KBiPb2O6 (I-42m) by PBEsol => CBM effective mass 2.41 mₑ
HgS2 (Pa-3) by PBE => cell volume per atom 23.3 A^3/atom
ordered Al0.5In0.5Sb (F-43m) by PBE (remark: doubtful: it includes the strain energy of another functional's geometry) => ΔE_f -0.10 eV/atom
WMoSi4 (C2/m), +1% uniaxial strain along [100] by RPBE (remark: doubtful: the average over energy may be far from the value at the Fermi level itself, and can even change the other way) => mean density of states in a window of roughly ±0.2 eV centred on E_F 0.089 states/eV per atom